Calculated properties

r2SCAN + transition-state theory with r2SCAN vibrations gives Zr–Al vacancy pair in Zr-Al compound Zr$_4$Al$_3$ (space group P6/mmm) (remark: this method missed its lab check on diffusion in compounds; a lower path may exist; uses lower magnetic states in which it wasn't relaxed) a log10 of the defect's own diffusion coefficient in cm²/s at 300 °C (along c) of -22.3.
scalar-relativistic Hartree-Fock gives an isolated pair of neutral He and Te atoms (lowest electronic state found, relative to the separate atoms) (remark: not checked against measurements) an interaction energy (0.8 Å apart) of 59.62 eV, an interaction energy (0.9 Å apart) of 37.41 eV, an interaction energy (1 Å apart) of 23.69 eV, an interaction energy (1.1 Å apart) of 15.26 eV, an interaction energy (1.2 Å apart) of 10.10 eV and an interaction energy (1.3 Å apart) of 6.941 eV.
LAK on r2SCAN geometries gives bulk Si (Fd-3m) containing In_Si defects at a site fraction of 0.463% (2.3×10²⁰ cm⁻³) (periodically repeated neutral dopants, lattice constants fixed at the undoped r2SCAN values, no SOC) (remark: not checked against measurements) a spectral weight kept by the unfolded band (at the Fermi surface) of 66 %, a share of the band on In (at the Fermi surface) of 7.9 % and a share of the band on the replaced atom before doping (at the Fermi surface) of 0.5 %.
a mean-field microkinetic model on r2SCAN+rVV10//rev-vdW-DF2 (worse than guessing on published processes) gives thermal ALD of NiSi on Ni/Si-terminated NiSi(111) using Ni(PF$_3$)$_4$ and then Si$_3$H$_8$ (doses: 10 Pa for 2 s then 100 Pa for 10 s, with 5 s purges) (remark: this model missed its lab check; no growth of NiSi; that may be false, as this functional puts deposition too far uphill) a net Ni growth per cycle (100 °C) of 0.00 atoms/nm², a net Si growth per cycle (100 °C) of 0.00 atoms/nm², a net Ni growth per cycle (200 °C) of 0.00 atoms/nm², a net Si growth per cycle (200 °C) of 0.00 atoms/nm², a net Ni growth per cycle (300 °C) of 0.00 atoms/nm² and a net Si growth per cycle (300 °C) of 0.00 atoms/nm².
r2SCAN + T-matrix and Boltzmann transport gives B on Sn's site in rutile SnO2 (space group P42/mnm) (charge -1, B relaxed off the site, like an interstitial beside a vacancy, no free-carrier scattering, 1e20 defects/cm³, averaged over directions) (remark: this method missed its lab check on dopants that give free carriers; the defect's scattering is probably a little low) a lattice thermal conductivity at 200 K of 38.1 W/(m K), a lattice thermal conductivity at 400 K of 21.6 W/(m K) and a lattice thermal conductivity at 600 K of 15.4 W/(m K).
DFT (r2SCAN) gives vacancy-mediated Si diffusion in Ti$_2$N (titanium nitride) (space group P4$_2$/mnm) (Ti-site substitutional–vacancy pair, vacancy also on the Ti site) a magnetic moment of Si (in the lowest state) of 0.0 μB, a relaxation volume (in the lowest state) of -4.0 Å³ and a shortest Si-N distance (in the lowest state) of 1.84 Å.
hybrid DFT (HSE06) predicts that oxygen interstitial (O_i) in amorphous Ga$_2$O$_3$ (at a site where it relaxes in charge state 0 to a peroxide ion, with O–Ga bonds of 2.07 and 2.08 Å on one O and 1.92 and 1.96 Å on the other) (remark: a learned potential made the glass; not checked against measurements, and a related check on crystals missed; a single hole may be bound too weakly; one site in one model) has an effective correlation energy U of -0.76 eV.
LDA on r2SCAN+rVV10 geometries predicts that a freestanding anatase-phase (I41/amd) TiO$_2$ nanosheet with (101) faces and 4 cation layers (nothing adsorbed on either face) (remark: not checked against measurements; these methods wrongly put other TiO2 phases below rutile) has an energy relative to the bulk rutile (P42/mnm) phase of 200.2 meV per cation and an energy of the crystal that it was cut from relative to the bulk rutile (P42/mnm) phase of -35.8 meV per cation.
ωB97X-D3(BJ) predicts that gaseous IrFCl2⁻ (doublet, anion of: dichlorofluoroiridium) has a harmonic wavenumber (mode 1 of 6 in ascending order) of 94 cm-1, a harmonic wavenumber (mode 2 of 6 in ascending order) of 103 cm-1, a harmonic wavenumber (mode 3 of 6 in ascending order) of 183 cm-1, a harmonic wavenumber (mode 4 of 6 in ascending order) of 348 cm-1, a harmonic wavenumber (mode 5 of 6 in ascending order) of 387 cm-1 and a harmonic wavenumber (mode 6 of 6 in ascending order) of 558 cm-1.
B2GP-PLYP-D3(BJ)//ωB97X-D3(BJ) gives gaseous SiPh (name: phenylsilicon) (remark: not checked against measurements) a vertical ionization energy of 6.67 eV, an adiabatic ionization energy of 6.53 eV, a vertical electron affinity of 1.02 eV, an adiabatic electron affinity of 1.11 eV and an anion vertical detachment energy of 1.09 eV.
rev-vdW-DF2 predicts that an ordered monolayer of the thiol C8H18S (R-SH → RS* + ½ H2, R = octyl) on bare (111)-oriented gold surface (1-molecule cell, 4.58 molecules/nm²) (remark: this kind of calculation missed its lab check; without the metal adatoms that real thiolates bind; such changes were mostly too negative; without the herringbone reconstruction) has a change in work function on coating of -1.44 eV.
PBEsol (partly with r2SCAN force constants) + T-matrix and Boltzmann transport predicts that the point defect Ta$_{Ga}$ in zinc blende GaP (space group F$\bar{4}$3m) (neutral defect with 2 unpaired electrons, concentration 1 × 10²⁰ cm⁻³) (remark: the same calculation in r2SCAN missed its lab check; leaves out scattering by the defect's spin or reorientation; from a small supercell, whose images affect the defect strongly) has a lattice thermal conductivity at 200 K of 47.0 W/(m K), a lattice thermal conductivity at 400 K of 26.6 W/(m K) and a lattice thermal conductivity at 600 K of 19.0 W/(m K).
transition-state theory on RPBE//r2SCAN+rVV10 predicts that the etch step (*O)3Si(CH3) + HCl(g) → (*O)2SiCl(CH3) + *OH (HCl breaking the Si-O back bond) on non-crystalline SiO$_2$ carrying 4.1 Si-CH$_3$ moieties per nm² (at the Si atom initially coordinated to three O at 1.61, 1.64 and 1.66 Å and one C at 1.84 Å, breaking the 1.66 Å bond, 1.45 nm² supercell) (remark: r2SCAN+rVV10 missed its lab check on barriers; may include the release of crowding strain; one patch of a glass that a learned potential made; one site of one small amorphous model) has a log10 of the rate of crossing the barrier in s⁻¹ (from the gas at 1 Torr, per free site, 25 °C) of -22.9, a log10 of the rate of crossing the barrier in s⁻¹ (from the gas at 1 Torr, per free site, 250 °C) of -12.1 and a log10 of the rate of crossing the barrier in s⁻¹ (from the gas at 1 Torr, per free site, 600 °C) of -6.3.
transition-state theory on rev-vdW-DF2//r2SCAN+rVV10 gives the reaction OH* + PhCOOH → C7H5O2* + H2O (PhCOOH = benzoic acid) on a-Al$_2$O$_3$ (7.2 OH/nm²) (1.11 nm² slab cell, gas phase at 10 Pa) (remark: not checked against measurements; one patch of a glass that a learned potential made; other bonds change too; the slab has a lower form; with estimated vibrations) a Arrhenius activation energy of desorption of the gaseous product (250 °C) of 0.37 eV and a log10 of the rate constant of desorption of the gaseous product in s⁻¹ (250 °C) of 12.2.
DFT (PBEsol) gives perovskite LaScO3 ((001) film at -3% biaxial strain, space group P21/m) (remark: not checked against measurements) a lowest zone-center optical phonon (20-atom cell, no LO-TO splitting) of 90 cm-1 and a highest zone-center optical phonon (20-atom cell, no LO-TO splitting) of 704 cm-1.
r2SCAN on HSE06 geometries predicts that the point defect S$_{O}$ in InGaZnO$_4$ (indium gallium zinc oxide) (space group P2/m) (Ga and Zn ordered in rows, charge +3, spin 1/2, on the O site with 3 In and 1 Zn at a mean 2.12 Å, about C1 symmetry, nucleus: O with 2 Zn at 1.85 to 1.97 Å and 1 Ga at 1.86 Å, 3.37 Å from the atom with the most spin) (remark: this charge is never the stable one) has a quadrupole coupling eQVzz/h of ¹⁷O of 4.18 MHz and a net spin on the atom (in its Voronoi cell) of 0.043 electrons.
optB88-vdW//r2SCAN+rVV10 predicts that the reaction MoO2Cl2 → MoO2Cl* + Cl* at a full inhibitor layer of ethanethiol (bound by EtSH → C2H5S* + ½ H2; 5.0 per nm²) on bare TiN(100) (1.78 nm² cell) (remark: not checked against measurements; other bonds change too) has a reaction energy (from the separated reactants to the adsorbed products) of -1.76 eV.
RPBE ΔSCF on r2SCAN+rVV10 geometries gives a C atom (in C6H18N3Si; bonded to 3 H and N; one of 6 alike) of reacted SiH(NMe2)3 (split into C6H18N3Si (on Co) and H (on Co)) on bare Co(0001) (coverage 1.19 per nm²) (remark: not checked against measurements; other products may be lower; the hole is probably overscreened in this small cell; a charge-transfer final state, so the main line may lie higher) a core-level C 1s binding-energy shift (relative to C bonded to 3 H and N in gaseous SiH(NMe2)3, after adding the adsorbate-free surface's work function) of 0.00 eV.
PBEsol ΔSCF on r2SCAN geometries gives the mean line of the regular O atoms 3 to 5.5 Å from the metal in the amorphous ZrO2 in a stack of TiN(001)–amorphous ZrO$_2$–TiN(001) junction with O added at an areal density of 5.2 nm⁻² (remark: one small model of the interface; the oxide's binding energies are probably too high) a core-level O 1s binding energy (from the Fermi level, calibrated to one measured line) of 530.13 eV.
r2SCAN ΔSCF on r2SCAN+rVV10 geometries gives a surface Al atom (bonded to 6 Ni and 2 Al, and to O of the adsorbate; 0.2 Å above the adsorbate-free surface's top heavy atom) beside reacted MoOCl4 (split into Cl3MoO (on Al and Ni) and Cl (on Al and Ni)) on clean (110)-oriented NiAl surface (at a coverage of 1.08/nm²) (remark: its lab check passed, but had no case like this; other products may be lower) a core-level Al 2p3/2 binding-energy shift (relative to the substrate's own line) of 0.52 eV, an initial-state part of the Al 2p3/2 shift (relative to the substrate's own line) of 0.55 eV and a final-state (screening) part of the Al 2p3/2 shift (relative to the substrate's own line) of -0.03 eV.
HSE06-D3(BJ)//r2SCAN+rVV10 gives the etch reaction SnF4(s) + 2 CH4(g) → SnF2(CH3)2(g) + 2 HF(g) of SnF$_4$ bulk (space group I4/mmm) (remark: only r2SCAN+rVV10 has a lab check's verdict) an overall reaction energy per atom removed of 2.52 eV.
rev-vdW-DF2//r2SCAN+rVV10 predicts that the reaction Zr* + 4 F* + 4 Hhfac(g) → Zr vacancy + Zr(hfac)4(g) + 4 HF(g) at a top Zr atom (originally bonded to 6 F) on β-ZrF4(100) (1.54 nm² cell) (remark: r2SCAN+rVV10 missed its lab check on which materials etch) has an overall reaction energy per atom removed of 2.36 eV.
hybrid DFT (HSE06) gives the (B$_{Si}$ + C$_{i}$) complex in diamond cubic Si (charge 0, spin 1/2, about C2v symmetry, nucleus: Si with 4 Si at 2.34 to 2.36 Å, 4.55 Å from the atom with the most spin, mean of 4 alike) (remark: the isotropic part lacks core polarization) a principal ²⁹Si hyperfine value (smallest in size) of -2.29 MHz, a principal ²⁹Si hyperfine value (middle in size) of -2.57 MHz and a principal ²⁹Si hyperfine value (largest in size) of -5.73 MHz.
r2SCAN + Landauer transport gives the (114)[1-10] symmetric tilt grain boundary in θ-CuAl2 (remark: this method missed its lab check on pure metals' clean boundaries; may include another fault beside the boundary) a specific resistance of 1.05 fΩ m², a mean electron reflection probability of 52.7 % and a Landauer conductance per area of 0.5037 ×10¹⁵ S/m².